Al₂O₃(100) slab [No. 36], 19.4 Å film by optB88-vdW -> CBM depth below vacuum 6.87 eV; vs experiment: Al2O3 (amorphous): electron affinity = 3 eV
Al₂GeS(110) slab [No. 122], 9.9 Å film by hybrid DFT (HSE06) -> CBM depth below vacuum 4.38 eV
LuKO₂(11-20) slab [No. 166], 10.1 Å film by DFT (PBEsol) -> CBM depth below vacuum 1.36 eV
Ga₂In₂N₃As(11-20) slab [No. 156], 3.5 Å film by DFT (r2SCAN) -> CBM depth below vacuum 3.60 eV
ordered AgCl₀.₅Br₀.₅(010) slab [No. 42], 17.7 Å film by LAK -> CBM depth below vacuum 4.30 eV
HfTlS₂Cl(001) slab [No. 11], 8.4 Å film by MS1 -> CBM depth below vacuum 4.40 eV
Ba2BiNbO6 [C2/m], (010) surface, 6.0 Å film by DFT (r2SCAN) -> CBM depth below vacuum 2.08 eV
SrZnO2 [Pnma], (010) surface, 5.0 Å film by HSE12 -> CBM depth below vacuum 2.16 eV
Pb4SnS5 [C2/m], (110) surface, 7.8 Å film by DFT (r2SCAN) -> CBM depth below vacuum 3.52 eV
MgS(10-10) slab [No. 186], 10.4 Å film by r2SCAN+D3(BJ) -> CBM depth below vacuum 3.58 eV
B₂CS(110) slab [No. 122], 8.8 Å film by DFT (LDA) -> CBM depth below vacuum 4.54 eV
Sc₂S₃(10-10) slab [No. 167], 7.4 Å film by HISS -> CBM depth below vacuum 4.23 eV
CaGeO3 [R-3], (11-20) surface, 7.7 Å film by vdW-DF3-opt2 -> CBM depth below vacuum 3.56 eV
Ga₂Ca₃Ge₄(010) slab [No. 12], 4.1 Å film by HISS -> CBM depth below vacuum 3.60 eV
CsHSe(11-20) slab [No. 160], 14.0 Å film by HLE17 -> CBM depth below vacuum 1.77 eV
PbGe₂Br₆ [No. 12], free-standing 2D crystal, 1 layer by DFT (r2SCAN) -> CBM depth below vacuum 4.09 eV
AgYSrSTe₂(010) slab [No. 63], 7.1 Å film by HISS -> CBM depth below vacuum 2.43 eV
In2HfO5 [Cmcm], (001) surface, 16.1 Å film by r2SCAN+D3(BJ) -> CBM depth below vacuum 3.64 eV
LiCaAs [Pnma], (001) surface, 11.8 Å film by MS0 -> CBM depth below vacuum 1.62 eV
Zr2S3Se [Pmn21], sheet, 2 layers by rVV10 (remark: doubtful) -> CBM depth below vacuum 5.44 eV
InCrS3, P substituting for S (next to 1 Cr and 2 In) in a sheet, 1 in 12 by hybrid DFT (HSE06) (remark: doubtful) -> CBM depth below vacuum 6.18 eV
CdGeN₂, (010)-cut slab, about 14 Å thick (on the ordered crystal's own axes), with Zn for the outermost Cd by DFT (r2SCAN) -> CBM depth below vacuum 4.95 eV
GaIn₂NSb₂(11-20) slab [No. 156], 4.1 Å film by hybrid DFT (HSE06) (remark: doubtful: this k-mesh is coarse for a metal) -> CBM depth below vacuum 3.43 eV
SnTi₂O₆(10-11) slab [No. 162], 12.4 Å film by DFT (LDA) -> CBM depth below vacuum 5.40 eV